DFT results

- the reaction RhH(CO)* → Rh(CO)* + H* on Rh(111): RPBE//rev-vdW-DF2 activation energy (Ea) relative to the adsorbed reactant state 0.07 eV
- SiF2(ads) → SiF(ads) + F(ads) on Si-terminated RhSi(011) (MnP type, axes b < a < c): rev-vdW-DF2 (remark: this method missed its lab check) activation energy (Ea) relative to the adsorbed reactant state 0.49 eV, transition-state level on the energy profile, with the gas-phase reactant as zero -2.00 eV
- SiH3OH* → SiH3* + OH* on Si-terminated Mo3Si(110): RPBE//rev-vdW-DF2 activation energy (Ea) relative to the adsorbed reactant state 0.41 eV, transition-state level on the energy profile, with the gas-phase reactant as zero -0.55 eV
- the reaction CHCHCCHC* → CCHCCHC* + H* on Ni(111): rev-vdW-DF2 (remark: this method missed its lab check) activation energy (Ea) relative to the adsorbed reactant state 0.75 eV
- the reaction Al(MeCp)I* → AlI* + (MeCp)* on Al/Sc-terminated Al3Sc(111): RPBE//rev-vdW-DF2 (remark: an adsorbate has partly split) activation energy (Ea) relative to the adsorbed reactant state 0.35 eV
- the reaction AlH(N(CH3)2)* → Al(N(CH3)2)* + H* on Al-terminated θ-CuAl2(001): r2SCAN+rVV10//rev-vdW-DF2 (remark: the same calculation in rev-vdW-DF2 missed its lab check) activation energy (Ea) relative to the adsorbed reactant state 1.04 eV
- O2* → 2 O* on Ru(10-15): RPBE//rev-vdW-DF2 (remark: it probably has a faster way to split) activation energy (Ea) relative to the adsorbed reactant state 0.00 eV, transition-state level on the energy profile, with the gas-phase reactant as zero -2.23 eV
- the reaction CH3C(C)C* → CH3CC* + C* on Ir(111): rev-vdW-DF2 (remark: this method missed its lab check) activation energy (Ea) relative to the adsorbed reactant state 1.10 eV
- reaction Al(N(CH3)2)(iPr-amd)* → Al(N(CH3)2)* + iPr-amd* on Al/Co-terminated CoAl(110), iPr-amd: N,N'-diisopropylacetamidinate: optB88-vdW//rev-vdW-DF2 (remark: the same calculation in rev-vdW-DF2 missed its lab check; the program warned about an electronic state) activation energy (Ea) relative to the adsorbed reactant state 1.17 eV
- H loss from CH2* to give CH* and H* on the N-terminated (10-11) facet of epsilon-TaN: rev-vdW-DF2 (remark: this method missed its lab check) activation energy (Ea) relative to the adsorbed reactant state 0.37 eV
- surface reaction CH3C(CH3)O_ads → CH3C(CH2)O_ads + H_ads on TiN(100), N/Ti termination: optB88-vdW//rev-vdW-DF2 (remark: the same calculation in rev-vdW-DF2 missed its lab check) activation energy (Ea) relative to the adsorbed reactant state 1.09 eV, transition-state level on the energy profile, with the gas-phase reactant as zero -0.06 eV
- *CH3NCH → *CH3NC + *H on RuAl(100) (Al-terminated): RPBE//rev-vdW-DF2 activation energy (Ea) relative to the adsorbed reactant state 1.23 eV
- reaction Ni(tmeda)Cl2* → Ni(CH3N(CH2)CH2CH2N(CH3)CH3)Cl2* + H* on Al/Ni-terminated NiAl(110), tmeda: tetramethylethylenediamine: rev-vdW-DF2 (remark: this method missed its lab check; the barrier may be too low, as DFT didn't follow the whole path) activation energy (Ea) relative to the adsorbed reactant state 1.34 eV, transition-state level on the energy profile, with the gas-phase reactant as zero -0.27 eV
- COH(ads) → OH(ads) + C(ads) on mixed-terminated (Co/Si) CoSi(100): RPBE//rev-vdW-DF2 activation energy (Ea) relative to the adsorbed reactant state 1.23 eV
- the reaction SiC* → C* + Si* on Al-terminated Al3Ta(110): RPBE//rev-vdW-DF2 activation energy (Ea) relative to the adsorbed reactant state 1.29 eV
- cyclo[CH(SiCl)CHCHCHCH]* -> (Cp)* + SiCl* on Si-terminated CoSi2(111): RPBE//rev-vdW-DF2 activation energy (Ea) relative to the adsorbed reactant state 0.88 eV
- reaction Ti(N(CH3)2)3(Cp)* → Ti(N(CH3)2)3* + (Cp)* on Si-terminated C54-TiSi2(111): r2SCAN+rVV10//rev-vdW-DF2 (remark: the same calculation in rev-vdW-DF2 missed its lab check; a much lower path may exist; DFT didn't follow the whole path) activation energy (Ea) relative to the adsorbed reactant state 1.27 eV, transition-state level on the energy profile, with the gas-phase reactant as zero -0.09 eV
- CH3CHNCH3* → CH3CNCH3* + H* on Ru/Si-terminated RuSi(110) with the CsCl structure: RPBE//rev-vdW-DF2 activation energy (Ea) relative to the adsorbed reactant state 0.67 eV, transition-state level on the energy profile, with the gas-phase reactant as zero 0.48 eV
- the reaction SiH2Cl* → SiHCl* + H* on Si-terminated NbSi2(10-12): rev-vdW-DF2 (remark: this method missed its lab check) activation energy (Ea) relative to the adsorbed reactant state 0.13 eV
- the reaction Ni(acac)2* → Ni(CH3C(O)CHC(CH2)O)(acac)* + H* on Ni/Si-terminated NiSi(111) precovered with 2.6 Si per nm², 1.54 nm² cell, acac: acetylacetonate: rev-vdW-DF2 (remark: this method missed its lab check on clean surfaces' barriers) activation energy (Ea) relative to the adsorbed reactant state 1.21 eV, transition-state level on the energy profile, with the gas-phase reactant as zero -0.48 eV
- the reaction NH* → H* + N* on Mo/Si-terminated tetragonal MoSi2(110): r2SCAN+rVV10//rev-vdW-DF2 (remark: the same calculation in rev-vdW-DF2 missed its lab check) activation energy (Ea) relative to the adsorbed reactant state 1.44 eV
- *AlCl2I → *AlCl2 + *I on Al3Ti(110) (Al-terminated): r2SCAN+rVV10//rev-vdW-DF2 (remark: the same calculation in rev-vdW-DF2 missed its lab check) activation energy (Ea) relative to the adsorbed reactant state 0.08 eV, transition-state level on the energy profile, with the gas-phase reactant as zero -2.18 eV
- dissociation of adsorbed Si2Cl6 into adsorbed SiCl2SiCl3 and an adsorbed Cl atom on Si-terminated IrSi(011) (axes b < a < c): r2SCAN+rVV10//rev-vdW-DF2 (remark: the same calculation in rev-vdW-DF2 missed its lab check) activation energy (Ea) relative to the adsorbed reactant state 0.74 eV, transition-state level on the energy profile, with the gas-phase reactant as zero 0.08 eV
- reaction chd* → cyclo[CH2CHCHCHCHCH]* + H* on Si-terminated TiSi(210) (axes b < c < a), chd: 1,3-cyclohexadiene: r2SCAN+rVV10//rev-vdW-DF2 (remark: the same calculation in rev-vdW-DF2 missed its lab check) activation energy (Ea) relative to the adsorbed reactant state 0.64 eV, transition-state level on the energy profile, with the gas-phase reactant as zero -0.61 eV